[MS-B86bl] trigonal Zr₃Pt₂ in P3̄m1: E_form = -0.74 eV per atom